Calculated properties

r2SCAN predicts that VNbB (I4/mmm) has an elastic constant C11 of 368 GPa, an elastic constant C12 of 247 GPa, an elastic constant C13 of 107 GPa, an elastic constant C33 of 533 GPa, an elastic constant C44 of 152 GPa and an elastic constant C66 of 183 GPa. r2SCAN gives Ga₈Co₂Mn (Cmmm) an elastic constant C11 of 170 GPa, an elastic constant C12 of 60.3 GPa, an elastic constant C13 of 8.3 GPa, an elastic constant C22 of 223 GPa, an elastic constant C23 of 65.0 GPa and an elastic constant C33 of 185 GPa.